Simulation summary

When FeCoPt2 in I4/mmm is calculated with r2SCAN, the Bader partial charge averaged over Fe sites is 0.87 e, the Bader partial charge averaged over Co sites is 0.51 e and the Bader partial charge averaged over Pt sites is -0.69 e. We ran r2SCAN+rVV10 on C8H7BaNO5 in #2 and found that its Bader partial charge averaged over Ba sites is 1.68 e, its Bader partial charge averaged over C sites is 0.46 e, its Bader partial charge averaged over O sites is -1.30 e, its Bader partial charge averaged over N sites is -1.24 e and its Bader partial charge averaged over H sites is 0.34 e. We ran r2SCAN on Hf2Ni2Bi in #127 and found that its Bader partial charge averaged over Hf sites is 1.52 e, its Bader partial charge averaged over Ni sites is -1.17 e and its Bader partial charge averaged over Bi sites is -0.71 e. When Ca2SnRuO6 in #14 is calculated with r2SCAN, the Bader partial charge averaged over Ca sites is 1.60 e, the Bader partial charge averaged over Sn sites is 2.53 e, the Bader partial charge averaged over Ru sites is 1.87 e and the Bader partial charge averaged over O sites is -1.27 e. When CrF3·3H2O in #160 is calculated with r2SCAN+U+rVV10, the Bader partial charge averaged over Cr sites is 2.03 e, the Bader partial charge averaged over O sites is -1.26 e, the Bader partial charge averaged over H sites is 0.67 e and the Bader partial charge averaged over F sites is -0.75 e. We ran r2SCAN on Ca5LaS6 in C2/m and found that its Bader partial charge averaged over Ca sites is 1.49 e, its Bader partial charge averaged over La sites is 1.78 e and its Bader partial charge averaged over S sites is -1.54 e. We ran r2SCAN+rVV10 on CsHgInI4 in P21/m and found that its Bader partial charge averaged over Cs sites is 0.83 e, its Bader partial charge averaged over Hg sites is -0.03 e, its Bader partial charge averaged over In sites is 1.13 e and its Bader partial charge averaged over I sites is -0.48 e. When KYCuSe3 in P21/m is calculated with r2SCAN+rVV10, the Bader partial charge averaged over K sites is 0.82 e, the Bader partial charge averaged over Y sites is 1.94 e, the Bader partial charge averaged over Cu sites is 0.43 e and the Bader partial charge averaged over Se sites is -1.06 e. When Ca3NiGa3 in #12 is calculated with r2SCAN, the Bader partial charge averaged over Ca sites is 1.34 e, the Bader partial charge averaged over Ni sites is -0.93 e and the Bader partial charge averaged over Ga sites is -1.03 e. We ran r2SCAN on Gd2YMg3AgAu2 in #38 and found that its Bader partial charge averaged over Gd sites is 1.42 e, its Bader partial charge averaged over Y sites is 1.63 e, its Bader partial charge averaged over Mg sites is 1.30 e, its Bader partial charge averaged over Ag sites is -3.00 e and its Bader partial charge averaged over Au sites is -2.70 e. We ran r2SCAN on Y3TaO7 in #2 and found that its Bader partial charge averaged over Y sites is 2.25 e, its Bader partial charge averaged over Ta sites is 3.04 e and its Bader partial charge averaged over O sites is -1.40 e. We ran r2SCAN on Cs2PtH6 in #225 and found that its Bader partial charge averaged over Cs sites is 0.83 e, its Bader partial charge averaged over Pt sites is 0.11 e and its Bader partial charge averaged over H sites is -0.30 e. We ran r2SCAN on MgIn5Sn in #123 and found that its Bader partial charge averaged over Mg sites is 1.42 e, its Bader partial charge averaged over In sites is -0.26 e and its Bader partial charge averaged over Sn sites is -0.12 e. We ran r2SCAN on Cu6AlSi in P4/mmm and found that its Bader partial charge averaged over Cu sites is -0.27 e, its Bader partial charge averaged over Al sites is 1.64 e and its Bader partial charge averaged over Si sites is 0.00 e. When V2NiPt3 in #65 is calculated with r2SCAN, the Bader partial charge averaged over V sites is 1.24 e, the Bader partial charge averaged over Ni sites is 0.13 e and the Bader partial charge averaged over Pt sites is -0.87 e. We ran r2SCAN on Tb3Ru4Al12 in #194 and found that its Bader partial charge averaged over Tb sites is 1.38 e, its Bader partial charge averaged over Ru sites is -4.48 e and its Bader partial charge averaged over Al sites is 1.15 e.